(11-20)-oriented RbMgRhCl6 surface in P312, slab thickness = 12.5 Å by r²SCAN+D3(BJ)-ATM+SOC (remark: doubtful: it includes the strain energy of another functional's geometry) → specific surface energy 0.4 J/m^2
(1 1 0)-oriented ordered In0.5Al0.5As0.5Sb0.5 surface in Pmn21, slab thickness = 15.0 Å by r2SCAN → specific surface energy 0.5 J/m^2
(1 0 0)-oriented VW8 surface in I4/mmm, slab thickness = 14.1 Å by MACE-MPA-0 (machine-learned potential) → specific surface energy 4.2 J/m^2
(1 0 0)-oriented Ti2Ru surface in I4/mmm, slab thickness = 6.1 Å by r2SCAN → specific surface energy 2.7 J/m^2
(10-10)-oriented MgFe2 surface in P63/mmc, slab thickness = 8.3 Å by r2SCAN → specific surface energy 1.4 J/m^2
(10-10)-oriented Sc3RhPd2Ga3 surface in P-62m, slab thickness = 6.3 Å by r2SCAN → specific surface energy 1.7 J/m^2
MgPd8 in I4/mmm, (100) surface, 8.2 Å film by r2SCAN → specific surface energy 1.8 J/m^2
(1 1 0)-oriented RhAuGa3 surface in C2/m, slab thickness = 8.7 Å by HSE06 (remark: doubtful: it includes the strain energy of another functional's geometry) → specific surface energy 0.8 J/m^2
(1 1 0)-oriented Y5PtAu4 surface in P4/mmm, slab thickness = 10.0 Å by PET-OMat-S (machine-learned potential) → specific surface energy 0.8 J/m^2
(1 1 0)-oriented Zr4Zn3Al surface in P4/mmm, slab thickness = 4.3 Å by LDA (remark: doubtful: it includes the strain energy of another functional's geometry) → specific surface energy 1.9 J/m^2
(11-20)-oriented YTaN2 surface in P63/mmc, slab thickness = 4.7 Å by PET-MAD-S 1.6 (machine-learned potential) → specific surface energy 2.5 J/m^2
(1 1 0)-oriented CrIr5 surface in Amm2, slab thickness = 3.4 Å by r2SCAN (remark: doubtful) → specific surface energy 2.8 J/m^2
(11-20)-oriented CaNiO3 surface in R-3c, slab thickness = 8.0 Å by r²SCAN+rVV10 (remark: doubtful: it includes the strain energy of another functional's geometry) → specific surface energy 1.4 J/m^2
(1 1 0)-oriented CdCN2 surface in I-42d, slab thickness = 10.3 Å by PBEsol → specific surface energy 0.3 J/m^2
(0 1 0)-oriented CaIrO4 surface in P21/c, slab thickness = 5.1 Å by HSE06 (remark: doubtful: it includes the strain energy of another functional's geometry) → specific surface energy 0.7 J/m^2
(1 1 0)-oriented Sc2PdAg surface in Fm-3m, slab thickness = 4.7 Å by PET-OMAD-S (machine-learned potential) → specific surface energy 1.1 J/m^2
(0 0 1)-oriented RbInPo surface in Cmcm, slab thickness = 11.0 Å by PET-MAD-S 1.6 (machine-learned potential) → specific surface energy 0.4 J/m^2
(10-10)-oriented ZrFeSb surface in P63mc, slab thickness = 11.2 Å by PET-OMat-S (machine-learned potential) → specific surface energy 1.5 J/m^2
(1 1 0)-oriented rock-salt ScSe surface, slab thickness = 15.3 Å by r²SCAN+D3(BJ) → specific surface energy 1.1 J/m^2
(1 0 0)-oriented Cd2HgS2Se surface in Cmc21, slab thickness = 12.6 Å by PBEsol → specific surface energy 0.4 J/m^2
(0 1 0)-oriented Sc6ZnAl5 surface in Cmmm, slab thickness = 21.2 Å by r2SCAN → specific surface energy 1.4 J/m^2
Cu7GaAl4 in P-1, (001) surface, 19.0 Å film by HSE06 (remark: doubtful: it includes the strain energy of another functional's geometry) → specific surface energy 1.0 J/m^2
(1 0 0)-oriented V2MnPd6 surface in C2/m, slab thickness = 8.1 Å by PBEsol (remark: doubtful) → specific surface energy 2.2 J/m^2
(1 1 0)-oriented HgTl surface in Pm-3m, slab thickness = 5.3 Å by SG4 → specific surface energy 0.3 J/m^2